wurtzite AlN (P63mc, No. 186), Mg_Al-H_i pair, charge +1, spin 1/2, about Cs symmetry, nucleus: N with 3 Al at 1.91 Å and 1 Mg at 2.23 Å, with the most spin | r2SCAN on HSE06 geometries (remark: in a test radical the isotropic part was over 25% off the all-electron value) | isotropic ¹⁴N hfcc: 26.5 MHz | dipolar hyperfine coupling T of ¹⁴N (A∥ = A_iso + 2T): 23.6 MHz
an intermediate of the gas-phase ligand exchange ReCl5 + BH3 → ReHCl4 + BH2Cl, triplet, with both the old and the new bonds | ωB97X-D3(BJ) | distance between the B and Cl atoms that become bonded in the reaction: 1.92 angstrom | B-Cl MBO (bond formed on reaction): 0.81
Ru (P63/mmc), ordered alloy with W on 1 of 16 Ru sites, neutral Ru15W cell of symmetry P-6m2, in tension along [0001], other stresses relaxed | DFT (r2SCAN) | lateral strain ε_lat normal to the plane containing the load axis and [2-1-10] at 1% longitudinal tensile strain: -0.2 % | lateral strain ε_lat normal to the plane containing the load axis and [2-1-10] at 2.5% longitudinal tensile strain: -0.5 % | lateral strain ε_lat normal to the plane containing the load axis and [2-1-10] at 5% longitudinal tensile strain: -1.0 % | lateral strain ε_lat normal to the plane containing the load axis and [2-1-10] at 7.5% longitudinal tensile strain: -1.4 % | lateral strain ε_lat normal to the plane containing the load axis and [2-1-10] at 10% longitudinal tensile strain: -1.7 % | lateral strain ε_lat normal to the plane containing the load axis and [2-1-10] at 11.2% longitudinal tensile strain: -1.9 %
non-crystalline Hf2Si2O5N2, one H2O molecule, at the minimum-energy site of one simulation cell, centre 2.22 Å from the closest atom of the guest-free glass, closest contact H···O = 1.61 Å | r2SCAN on r2SCAN+rVV10 geometries (remark: not checked against measurements; a learned potential made the glass; bonds of the glass change; for the intact gas, which may also react with the glass) | gas insertion energy E_ins (w.r.t. the free gas, negative for binding): -1.55 eV
gaseous CH3CCl3, name: 1,1,1-trichloroethane | binary-encounter-Bethe (BEB) theory on G0W0 levels//ωB97X-D3(BJ) (remark: this method missed its lab check) | maximum total ionisation cross section by electron impact: 15.0 Å²
SiO2 on Si(001) (model 3), Si dangling bond (backed by three Si, a centre of the Pb family) near the interface, 0.9 Å into the Si from interface 1, total charge 0, reaction: Si-H + HCl → Si-Cl + H2 | r2SCAN+rVV10 (remark: one path at one site in one model; not checked against measurements) | relative energy of the initial configuration (zero: neutral passivated defect alone + gaseous HCl): 0.22 eV | E(TS) w.r.t. isolated passivated site (q = 0) + gas-phase HCl: 1.09 eV | final-state energy minus the summed energies of the separate neutral passivated site and gas-phase HCl molecule: -0.59 eV | reaction energy for infinitely separated reactants and products: -0.78 eV
gas-phase reaction B(SiCl3)Cl2 → BCl2 + SiCl3 | a collision-limit estimate on r2SCAN-D4//PBE0-D3(BJ) (remark: not checked against measurements) | log10(k∞,max/s⁻¹) at 200 °C: -17.3 | log10(k∞,max/s⁻¹) at 300 °C: -10.9 | log10(k∞,max/s⁻¹) at 400 °C: -6.4
diamond cubic Si (Fd-3m, No. 227), Au_Si-Ge_Si pair, charge +1, spin 1, about Cs symmetry, nucleus: Ge with 3 Si at 2.39 to 2.40 Å and 1 Au at 2.57 Å, part of the defect, 2.57 Å from the atom with the most spin | r2SCAN on HSE06 geometries (remark: the ground state is unsure; the isotropic part lacks core polarization) | isotropic ⁷³Ge hyperfine constant: 0.93 MHz | anisotropic ⁷³Ge hyperfine coupling constant b (A∥ = a + 2b): -0.44 MHz
amorphous In-Ga-Zn-O (In:Ga:Zn = 1:3:6), O atom (bonded to 1 Ga and 3 Zn; 3.39 Å from the defect) at an O vacancy holding one H (charge +1; as H on metal; the missing O was bonded to 4 Zn; nearest metals Zn at 2.0 Å, Zn at 2.0 Å, Zn at 2.9 Å, Zn at 2.9 Å and Zn at 3.3 Å) | LAK on r2SCAN geometries (remark: such values missed their lab check; a learned potential made the glass) | ¹⁷O quadrupolar coupling constant C_Q: 2.98 MHz
fluorinated α-Al2O3(0001), with 15.3 F per nm², ligand transfer F* + Al(CH3)3 → CH3* + AlF(CH3)2, which hands CH3 to a top Al atom (originally bonded to 3 O and 3 F; already with 2 CH3 in place of as many F), 1.37 nm² cell | RPBE//r2SCAN+rVV10 (remark: not checked against measurements) | binding energy of the reactant on the surface before reaction (negative if bound): 0.27 eV
beta-Si3N4, B_Si-C_N pair, N site with Si coordination number 3 and average bond distance 1.74 Å, supercell moment 1 μB for charge -1, 0 μB for charge -2, metastable atomic arrangement for charge -1 | DFT (r2SCAN) (remark: the pair isn't bound at some charges; such values missed their lab check) | E(q = -1, Req of q = -2) − E(q = -1, Req of q = -1): 0.76 eV | HR factor, q = -1, starting at the q = -2 geometry: 9.1 | ħΩ (charge -1, -1/-2 configuration coordinate): 73 meV | E(q = -2, Req of q = -1) − E(q = -2, Req of q = -2): 0.75 eV | HR factor, q = -2, starting at the q = -1 geometry: 8.9 | ħΩ (charge -2, -1/-2 configuration coordinate): 74 meV
cubic Dy2O3, Ag_i | DD-RSH-CAM (remark: a lower state may be missing; the carriers may be the host's own; less sure for a partly filled d or f shell; the host's gap may be too wide; this method missed its lab check) | (2+/+) CTL above the VBM: 1.53 eV | (2+/+) CTL below the CBM: 5.20 eV